Calculated properties

monoclinic CaYLiS₃ (C2/m) / r2SCAN / lowest optical phonon frequency at Γ (imaginary shown as negative) 89.56 cm⁻¹ / relative permittivity εr (electronic contribution, averaged over directions) 5.240 / polarization-averaged long-wavelength refractive index 2.289
monoclinic MgAgInGa (Cm) / MACE-MPA-0 (machine-learned potential) / lowest optical phonon frequency at Γ (imaginary shown as negative) 79.96 cm⁻¹